DFT results

Crystal & Case & Functional & Remark & ⁴⁷Ti quadrupolar coupling constant [MHz] \\
\hline
tetragonal SrTiO3 & titanium-site technetium (Tc_Ti), charge +2, spin 1/2, about C1 symmetry, nucleus: Ti with 6 O at 1.89 to 2.01 Å, 3.94 Å from the atom with the most spin & PBEsol on HSE06 geometries & not checked against measurements; some of the distortion may be the host's own & 11.7 \\